PBEsol ΔSCF on r2SCAN+rVV10 geometries predicts that a Cl atom (in Cl3Ge; bonded to Ge, and to Hf of the surface; one of 2 alike) of reacted GeCl4 (split into Cl3Ge (on Hf and O) and Cl (on Hf)) on (-111)-oriented monoclinic HfO2 after surface hydroxylation (2.3 × 10¹⁴ terminal and 2.3 × 10¹⁴ bridging OH groups/cm²) (θ = 0.76 nm⁻²) (remark: not checked against measurements; other products may be lower) has a core-level Cl 2p3/2 binding-energy shift (relative to Cl bonded to Ge in gaseous GeCl4) of -2.73 eV.